First-principles data

crystal; symmetry; system; theory; remark; formation energy [eV]
SiP2; Pbam; neutral missing silicon atom (site 1 of 2), 48-atom cell, P-rich; PBE+D3(BJ); -; 2.5
Mg6SbAs3; Cm; neutral O interstitial, 30-atom cell, from the pure elements; r²SCAN; doubtful; -3.3
Sn3S5Se; P3m1; neutral native tin interstitial, 36-atom cell, from the pure elements; PBE+D3(BJ); doubtful; 0.4
Al3Ga2P5; Cm; neutral missing phosphorus atom (site 1 of 5), 30-atom cell, from the pure elements; PBEsol; -; 3.7